compound, symmetry, system, theory, remark, result, observed
monoclinic AlTaO4, C2/m, -, "r2SCAN, quasi-harmonic to first order", -, average linear CTE at 300 K (r2SCAN) 3.4 ×10⁻⁶ K⁻¹; average linear thermal expansion coefficient from 300 to 1000 K calculated with r2SCAN 4.8 ×10⁻⁶ K⁻¹; mode-averaged Grüneisen parameter at 300 K calculated with the r²SCAN functional 0.81, -
rhombohedral Th2GeN6Te, R-3, -, r²SCAN, -, heat of formation -0.55 eV per atom, -
tetragonal ScTaC2, P4/mmm, -, "phonons alone in PBEsol, at 300 K", -, electron mean free path at 300 K 12.3 nm, -
Lu2CCl2, R-3m, -, r2SCAN+rVV10, -, energy separation to the next band at the valence band maximum 0.00 eV; closest approach in energy of the next band to the lowest conduction band in the vicinity of the CBM 3.45 eV; smallest separation ΔE_min to the next band for near-edge hole states 0.00 eV; energy separation between the CBM and the opposite-spin conduction band edge 0.00 eV; depth of the highest opposite-spin valence state below the valence band maximum 0.00 eV; mean conduction-band effective mass parallel to the layers 0.34 mₑ, -
CdTaS2, P63/mmc, -, r²SCAN, -, width of the transparency window above the lowest plasmon 0.00 eV; hyperbolic bandwidth 0.18 eV; C*_ab 11; color coordinate L* 58; red–green coordinate a* -2; b* -11, -
rhombohedral Zn2GaSbO6, R3, -, HSE, -, calculated min. direct gap 3.89 eV, -
cubic Y2RuIn, Fm-3m, -, r²SCAN, -, density 7.16 g cm⁻³; atomization energy per atom 4.64 eV per atom; electronic density of states at the Fermi level N(E_F) 0.524 per eV per atom, -
trigonal SrGaSnH, P3m1, -, HSE, -, calculated energy gap 0.89 eV, -
trigonal LiTlRe2O8, P-3, -, r2SCAN+rVV10, -, cell volume per atom 15.7 Å^3/atom, -
RbVTeO6, P1, -, r²SCAN, the magnetic order is undecided, net magnetization 0.00 μB per atom, -
cubic KPt2, Fd-3m, -, r²SCAN, -, hyperbolic bandwidth 0.00 eV; C*_ab 4; color coordinate L* 86; red–green coordinate a* -4; b* 2; minimum plasma frequency over polarization directions 5.10 eV, -
half-Heusler MgPdSb, -, -, r²SCAN, -, signed distance to the hull of all other phases (positive above) -52 meV atom⁻¹; electronic density of states at the Fermi level N(E_F) 0.40 per eV per atom, -
Hg2UO4, P2/m, -, "r2SCAN+rVV10, averaged at 300 K", -, average effective mass of holes 1.06 mₑ, -
monoclinic CaLuC4, C2/m, -, r²SCAN, -, cell volume per atom 14.0 Å^3/atom, -
Ir3Si, I4/mcm, -, r²SCAN, -, density 18.26 g cm⁻³; signed distance to the hull of all other phases (positive above) 29 meV atom⁻¹; electronic density of states at the Fermi level N(E_F) 0.60 per eV per atom, density = 18.511 g/cm³ (X-ray)
orthorhombic BaCuSn2, Cmcm, -, r2SCAN+rVV10, -, density 6.77 g cm⁻³; signed distance to the hull of all other phases (positive above) 18 meV atom⁻¹; atomization energy per atom 3.85 eV per atom; electronic density of states at the Fermi level N(E_F) 0.43 per eV per atom, -
WTeO6, R-3, element: Te, "a learned potential, harmonic, on a structure that the potential relaxed and DFT didn't", -, "MLIP-predicted lowest ω_opt(Γ) (< 0 if imaginary) 158 cm^-1; maximum phonon frequency at Γ from a machine-learned interatomic potential (no NAC) 996 cm^-1; MLIP-predicted frequency of the softest cell-doubling mode (negative for an unstable mode) 63 cm^-1; frequency of the most unstable phonon mode with a machine-learned interatomic potential (negative, or 0 if all modes are stable) 0 cm^-1; maximum phonon frequency (machine-learning potential) 1006 cm^-1; ⟨ω_ph⟩ (ML potential) 418 cm^-1", -
orthorhombic Na2HgPb, Cmcm, -, HSE06 with spin-orbit coupling, -, "energy gap E_g from HSE06 with spin-orbit interaction 0.00 eV; E_inv (HSE06, negative for inverted bands) -0.17 eV; HSE06 topological band gap 0.00 eV", -
chalcopyrite AgInSe2, I-42d, -, HSE06 with spin-orbit coupling, -, "proportion of conduction band edge spin polarization along one axis, HSE06 hybrid functional 50 %; CB-edge spin splitting Δ_c from HSE06 0.000 meV; HSE06+SOC band gap 0.97 eV; proportion of spin along one axis at the top of the valence band (HSE06 functional) 50 %; valence-band-edge spin splitting calculated with HSE06 10 meV; split-off energy Δ_0 at the valence-band maximum in HSE06 0.285 eV", band gap = 1.18 eV
Cs3BiBr6, P21/c, -, r2SCAN+rVV10, -, density 4.22 g cm⁻³; signed distance to the hull of all other phases (positive above) 45 meV atom⁻¹; atomization energy per atom 2.96 eV per atom, -
triclinic Hg2Mo2O7, P-1, -, "r2SCAN with independent particles and HSE06's gap, where absorption reaches 1 per μm", "by direct transitions alone, 0.21 eV above the indirect gap", photon energy at which the absorption coefficient reaches 1 μm⁻¹ 3.69 eV, -
trigonal RaAg2S2, P-3m1, -, r²SCAN, -, net magnetization 0.00 μB per atom, -
K3Be2F7, C2221, -, r2SCAN+rVV10, -, density 2.51 g cm⁻³; signed distance to the hull of all other phases (positive above) 44 meV atom⁻¹; atomization energy per atom 4.73 eV per atom, -
tetragonal SrScSbTe, P4/mmm, -, HSE06 with spin-orbit coupling, -, "energy gap E_g from HSE06 with spin-orbit interaction 0.00 eV; E_inv (HSE06, negative for inverted bands) -0.12 eV; HSE06 topological band gap 0.00 eV", -